Computed values

compound; space group; system; functional; sum of O atomic spin populations [electrons]; sum of Ru atomic spin populations [electrons]; sum of Zr atomic spin populations [electrons]
monoclinic ZrO2; P2_1/c; Zr-site Ru, q = 0, S = 1, approximate C1 symmetry; HSE06; 0.38; 1.59; 0.03